DFT-r2SCAN run on ordered Hf0.5Zr0.5O2 (No. 7), Zr-site Al adjacent to Hf-site Y, polar orthorhombic phase, Hf and Zr in alternate (001) planes, charge -2, atom: Y with 7 O at 2.14 to 2.41 Å, part of the defect finished: ground-state q_Bader(Y) = 2.24 e
DFT-r2SCAN run on Ni2Al3 (No. 164), Y diffusion via vacancies, substitutional on the Al site, paired with V_Al finished: Bader atomic charge of yttrium in the transition-state configuration = 1.50 e, m_Y at the TS = 0 Bohr magnetons, relaxation volume at the saddle point = 10.4 Å^3, shortest Y-Ni interatomic distance at the saddle point = 2.51 Å, shortest Y-Al interatomic distance at the saddle point = 2.85 Å
DFT-r2SCAN run on cubic yttrium oxide (No. 206), Y-site Ge adjacent to a missing O atom, defect charge -1, Y site with CN = 6, host d(Y–O) = 2.25–2.33 Å finished: QTAIM charge of a single Y atom 4.2 Å away from the defect centre = 2.20 e, QTAIM charge of a single O atom 4.6 Å away from the defect centre = -1.48 e, QTAIM charge of a single Y atom 5.1 Å away from the defect centre = 2.19 e, QTAIM charge of a single O atom 5.7 Å away from the defect centre = -1.46 e
DFT-r2SCAN run on Au (Fm-3m), Y migration by the vacancy mechanism, on Au's site, paired with a vacancy of Au finished: Bader atomic charge of yttrium in the transition-state configuration = 1.92 e, m_Y at the TS = 0 Bohr magnetons, relaxation volume at the saddle point = 3.5 Å^3, shortest Y-Au interatomic distance at the saddle point = 2.81 Å
DFT-r2SCAN run on RuSi (Pm-3m), Y migration by the vacancy mechanism, on Si's site, paired with a vacancy of Si finished: Bader charge on Y in the most stable configuration = 1.46 e, magnetic moment of the yttrium atom in the minimum-energy configuration = 0 Bohr magnetons, ground-state relaxation volume = 5.2 Å^3, shortest Y–Ru interatomic distance in the most stable configuration = 2.64 Å, shortest Y–Si interatomic distance in the most stable configuration = 2.94 Å
DFT-r2SCAN run on Y interstitial in a-W36Si14N50, optimized from starting points in the largest free-volume pockets, avg. over sites (remark: a learned potential made the glass) finished: Bader charge of Y at the transition state of the easiest hop = 1.98 e, atoms-in-molecules (AIM) volume of Y at the saddle of the easiest diffusion jump = 14.0 Å^3, μ(Y) at the saddle point, lowest-barrier hop = 0 Bohr magnetons, shortest interatomic distance to Y at the saddle point of the minimum-barrier jump = 2.18 Å